| Crystal | System | Method | Remark | Harmonic O-H stretch wavenumber [cm-1] | O-H bond length [Å] | Bader charge of H [e] |
|---|---|---|---|---|---|---|
| H_i in a-In-W-O (In:W = 5:1) | charge -1, as a hydroxyl whose O is bonded to In at 2.15 Å, In at 2.40 Å, In at 2.62 Å, with the next O 2.08 Å from H | r²SCAN | a learned potential made the glass; this method's wavenumbers just missed their lab check | 3680 | 0.968 | 0.57 |